Simulation summary

DFT-r2SCAN run on KPuVO5 (C2/c) finished: Pu-projected spin moment magnitude from a calculation with spin-orbit coupling = 3.28 μ_B, net spin moment with SOC = 3.85 μB per formula unit
r²SCAN+U run on Rb2SrNp2O7 (I4/mmm, #139) finished: Np-projected spin moment magnitude from a calculation with spin-orbit coupling = 1.63 μ_B
r²SCAN+U run on Rb3Pb2CoF9 (P-3m1, #164) finished: Co-projected spin moment magnitude from a calculation with spin-orbit coupling = 2.64 μ_B
DFT-r2SCAN run on GdTl (P4/mmm, #123) finished: Gd-projected spin moment magnitude from a calculation with spin-orbit coupling = 7.42 μ_B
r²SCAN+U run on Tl2FeF6 (P-1, #2) finished: Fe-projected spin moment magnitude from a calculation with spin-orbit coupling = 4.04 μ_B, net spin moment with SOC = 4.10 μB per formula unit
r²SCAN+U run on Rb2InNpCl6 (P21/c) finished: Np-projected spin moment magnitude from a calculation with spin-orbit coupling = 3.57 μ_B, net spin moment with SOC = 3.88 μB per formula unit
DFT-r2SCAN run on Y3Au2Si3 (Cmcm, #63) finished: Y-projected spin moment magnitude from a calculation with spin-orbit coupling = 0.13 μ_B, net spin moment with SOC = 1.05 μB per formula unit
r²SCAN+U+rVV10 run on Pb3VBr8 (R-3m, #166) finished: V-projected spin moment magnitude from a calculation with spin-orbit coupling = 2.62 μ_B
DFT-r2SCAN run on CaScSn (Pnma, #62) finished: Sc-projected spin moment magnitude from a calculation with spin-orbit coupling = 0.52 μ_B, net spin moment with SOC = 1.00 μB per formula unit
DFT-r2SCAN run on NiIr2Zn (C2/m, #12) finished: Ni-projected spin moment magnitude from a calculation with spin-orbit coupling = 0.74 μ_B, Ir-projected spin moment magnitude from a calculation with spin-orbit coupling = 0.24 μ_B, net spin moment with SOC = 1.18 μB per formula unit
r²SCAN+rVV10 run on TlPa2S5 (I4/mcm, #140) finished: Pa-projected spin moment magnitude from a calculation with spin-orbit coupling = 0.38 μ_B, net spin moment with SOC = 0.98 μB per formula unit
DFT-r2SCAN run on MnAuSn2 (P-3m1, #164) finished: Mn-projected spin moment magnitude from a calculation with spin-orbit coupling = 3.92 μ_B
DFT-r2SCAN run on Li3Ca2YbPb3 (P-6m2, #187) finished: Yb-projected spin moment magnitude from a calculation with spin-orbit coupling = 0.20 μ_B
DFT-r2SCAN run on ordered WMnFeGa0.5Al0.5 (P-4m2, #115) finished: Mn-projected spin moment magnitude from a calculation with spin-orbit coupling = 2.45 μ_B, Fe-projected spin moment magnitude from a calculation with spin-orbit coupling = 2.34 μ_B
r²SCAN+U+rVV10 run on Li6CrI8 (I4/mmm) finished: Cr-projected spin moment magnitude from a calculation with spin-orbit coupling = 3.77 μ_B, net spin moment with SOC = 4.00 μB per formula unit
r²SCAN+rVV10 run on Pd2VTe6 (Pnnm) finished: V-projected spin moment magnitude from a calculation with spin-orbit coupling = 1.95 μ_B
r²SCAN+U run on KHgUBr6 (P-31c, #163) finished: U-projected spin moment magnitude from a calculation with spin-orbit coupling = 1.22 μ_B
r²SCAN+U run on Na3Sr2UO6 (C2/m, #12) finished: U-projected spin moment magnitude from a calculation with spin-orbit coupling = 0.84 μ_B, net spin moment with SOC = 0.95 μB per formula unit
r²SCAN+rVV10 run on CuZrTe2 (P21/m, #11) finished: Zr-projected spin moment magnitude from a calculation with spin-orbit coupling = 0.24 μ_B
DFT-r2SCAN run on Tl4MnPu3O12 (Im-3m) finished: Mn-projected spin moment magnitude from a calculation with spin-orbit coupling = 4.21 μ_B, Pu-projected spin moment magnitude from a calculation with spin-orbit coupling = 1.99 μ_B, net spin moment with SOC = 10.63 μB per formula unit
DFT-r2SCAN run on Sc2Hf2Ag (I4/mmm, #139) finished: Sc-projected spin moment magnitude from a calculation with spin-orbit coupling = 0.20 μ_B, Hf-projected spin moment magnitude from a calculation with spin-orbit coupling = 0.15 μ_B, net spin moment with SOC = 1.19 μB per formula unit
DFT-r2SCAN run on NbFeCoIr (Pmmm, #47) finished: Nb-projected spin moment magnitude from a calculation with spin-orbit coupling = 0.42 μ_B, Fe-projected spin moment magnitude from a calculation with spin-orbit coupling = 2.53 μ_B, Co-projected spin moment magnitude from a calculation with spin-orbit coupling = 1.02 μ_B, net spin moment with SOC = 2.78 μB per formula unit
r²SCAN+U run on CuFeIrO6 (C2/c, #15) finished: Cu-projected spin moment magnitude from a calculation with spin-orbit coupling = 0.68 μ_B, Fe-projected spin moment magnitude from a calculation with spin-orbit coupling = 3.43 μ_B, Ir-projected spin moment magnitude from a calculation with spin-orbit coupling = 0.82 μ_B, O-projected spin moment magnitude from a calculation with spin-orbit coupling = 0.19 μ_B
r²SCAN+U+rVV10 run on Fr4CoO4 (C2/m) finished: Co-projected spin moment magnitude from a calculation with spin-orbit coupling = 2.15 μ_B
DFT-r2SCAN run on UPd5Al2 (I4/mmm, #139) finished: U-projected spin moment magnitude from a calculation with spin-orbit coupling = 2.02 μ_B, net spin moment with SOC = 2.22 μB per formula unit
DFT-r2SCAN run on TlGd2CuS4 (Cmcm, #63) finished: Gd-projected spin moment magnitude from a calculation with spin-orbit coupling = 6.93 μ_B
r²SCAN+rVV10 run on Ra2AgCl6 (P21/c) finished: Ag-projected spin moment magnitude from a calculation with spin-orbit coupling = 0.38 μ_B, net spin moment with SOC = 1.00 μB per formula unit
r²SCAN+rVV10 run on Na2PaCl6 (P42/mnm, #136) finished: Pa-projected spin moment magnitude from a calculation with spin-orbit coupling = 0.86 μ_B, net spin moment with SOC = 0.94 μB per formula unit
r²SCAN+U run on Pb2BiFeO6 (C2/m) finished: Fe-projected spin moment magnitude from a calculation with spin-orbit coupling = 3.92 μ_B
r²SCAN+rVV10 run on ordered K1.5Na0.5NpSe3 (C2/m, #12) finished: Np-projected spin moment magnitude from a calculation with spin-orbit coupling = 2.88 μ_B
r²SCAN+rVV10 run on Ba2CePaSb4 (P2/m, #10) finished: Ce-projected spin moment magnitude from a calculation with spin-orbit coupling = 0.99 μ_B
r²SCAN+U run on In2CrWO8 (Cmmm, #65) finished: Cr-projected spin moment magnitude from a calculation with spin-orbit coupling = 1.77 μ_B